formula; symmetry; theory; ⟨V_Bader⟩(Fr) [Å3]; ⟨V_Bader⟩(Nb) [Å3]; ⟨V_Bader⟩(S) [Å3]; ⟨V_Bader⟩(Cl) [Å3]
orthorhombic Cl₂Fr₅NbS₄; Amm2; r2SCAN+rVV10; 43.6; 14.7; 39.1; 37.5